DFT results

With DFT-PBEsol, we obtain for CsRbGeBr4 (I4mm) a harmonic mean of the directional hole effective masses of 0.140 m_0, an arithmetic mean of the Voigt and Reuss shear moduli of 7.84 GPa, a Hill Young's modulus EH of 20.56 GPa, a C11 of 42.56 GPa and a C12 of 5.68 GPa. Calculations on As2OS2 (P1) with r2SCAN+D4 yield a harmonic mean of the directional hole effective masses of 0.515 m_0. Calculations on LaLu3S4F4 (Imm2) with DFT-r2SCAN yield a harmonic mean of the directional hole effective masses of 0.564 m_0, an ω_max(Γ) of the simulation cell of 421.0 cm^-1 and a mixing energy relative to LaSF and LuSF in the P63/mmc structure of 22.81 meV per atom. With DFT-PBEsol, we obtain for Ba2PdH4 (I4/mmm) (remark: doubtful: two programs disagree under PBEsol) a harmonic mean of the directional hole effective masses of 2.604 m_0. Calculations on In2Se5 (I4/m) with DFT-PBEsol yield a harmonic mean of the directional hole effective masses of 0.511 m_0, an arithmetic mean of the Voigt and Reuss shear moduli of 16.53 GPa, a Hill Young's modulus EH of 40.20 GPa, a C11 of 49.62 GPa and a C12 of -0.35 GPa. With DFT-r2SCAN, we obtain for LiInS2 (R-3m) (remark: doubtful) a harmonic mean of the directional hole effective masses of 0.723 m_0. With DFT-r2SCAN, we obtain for KNaIn2I2Br2 (P2/m) a harmonic mean of the directional hole effective masses of 0.839 m_0 and an ω_max(Γ) of the simulation cell of 148.0 cm^-1. Calculations on Ga2Ge2TeS (P2/m) with TASK yield a harmonic mean of the directional hole effective masses of 0.227 m_0. With DFT-PBEsol, we obtain for KRb3Sr4Bi2As2 (Imm2) a harmonic mean of the directional hole effective masses of 0.858 m_0, an ω_max(Γ) of the simulation cell of 156.2 cm^-1 and a mixing energy relative to KRb3Sr4Bi4 and KRb3Sr4As4 in the I4mm structure of 7.793 meV per atom. Calculations on TlBr2I (C2/m) with TASK yield a harmonic mean of the directional hole effective masses of 1.270 m_0. With AM05+U, we obtain for CdZn2S3 (I-4m2) (under biaxial strain of +1.5% in the (001) plane) a harmonic mean of the directional hole effective masses of 0.391 m_0. Calculations on MgZnCd2Te4 (Cm) with DFT-r2SCAN yield a harmonic mean of the directional hole effective masses of 0.274 m_0, an ω_max(Γ) of the simulation cell of 258.8 cm^-1 and a mixing energy relative to MgCdTe2 and ZnCdTe2 in the Cm structure of 5.209 meV per atom. With N12, we obtain for ScPS2Se2 (C2) a harmonic mean of the directional hole effective masses of 1.350 m_0. With DFT-PBEsol, we obtain for Sr2H2O2ClBr (P3m1) a harmonic mean of the directional hole effective masses of 1.321 m_0, an arithmetic mean of the Voigt and Reuss shear moduli of 15.49 GPa, a Hill Young's modulus EH of 40.95 GPa, a C11 of 68.00 GPa and a C12 of 31.41 GPa. With DFT (LDA), we obtain for Ga2SeI4 (I4/mmm) a harmonic mean of the directional hole effective masses of 0.367 m_0. Calculations on NaInS2 (P3m1) with DFT-r2SCAN (remark: doubtful) yield a harmonic mean of the directional hole effective masses of 0.752 m_0.